Calculated properties

Calculations on ScGeSbSe4 (R3m) with r2SCAN+rVV10 yield a volume of 25.0 Å³ per atom.